First-principles data

(110)-oriented Al1 Ir3 V2 surface (space group P4/mmm), thickness t = 7.9 Å
functional: r2SCAN
surface energy σ: 2.95 J/m²

Cd1 S1 Te2 Zn2 (space group P3m1)
functional: HSE06
calculated lowest direct band-gap energy E_dir: 1.556 eV

CaHe2ZrF6 (space group Fm-3m), neutral Ca vacancy, 40-atom cell
functional: B1WC
remark: doubtful: the cell's symmetry or starting geometry may have kept it from a lower structure
calculated largest eigenvalue gap in the neighborhood of the Fermi level: 7.800 eV
calculated HOMO-LUMO gap: 0.296 eV
maximum spin magnetic moment on a single atom: 0.303 μ_B

Li2 Nb1 O3 (space group C2/m), Zn-for-Li substitution (ZnLi) (site 3 of 3), site fraction 1/12
functional: PBEsol
energy of substitution: 3.03 eV